Computed values

| formula | case | method | remark | Fermi-referenced Cl 2p3/2 XPS binding energy calibrated to a single measured peak [eV] |
|---|---|---|---|---|
| bare, unpassivated (110) RuAl | Cl atom (in Cl3MoO; bonded to Mo, and to Ru of the surface) of reacted MoOCl4 (split into Cl3MoO (on Al and Ru) and Cl (on Al and Ru)), coverage 1.00 per nm² | PBEsol ΔSCF on r2SCAN+rVV10 geometries | its lab check passed, but had no case like this; other products may be lower | 198.93 |
| uncovered (111) face of copper | Cl atom (bonded to Si) of intact adsorbed SiH3Cl, coverage 1.14 per nm² | PBEsol ΔSCF on r2SCAN+rVV10 geometries | its lab check passed, but had no case like this; at best metastable, as a reacted form is lower | 199.10 |